DFT results

AlZn2PtY4(11-20) slab (R-3m), 7.5 Å thick layer; HSE06 hybrid DFT; average DOS within approximately ±0.2 eV of the Fermi level: 0.566 states/eV per atom
CdS (Pmmn), (010) surface, 12.7 Å film; HSE06 hybrid DFT; mean nearest-neighbor separation: 2.518 Å; z_max − z_min of the slab's atomic positions: 10.65 Å; min. internuclear distance: 2.468 Å
Bi2AsS2(010) slab (C2/m), 4.0 Å thick layer; GGA-PBEsol; electron affinity (EA): 4.0 eV
SnSbTe3 (P2_1/m); rVV10; lowest ω_opt(Γ) (< 0 if imaginary): 33.33 1/cm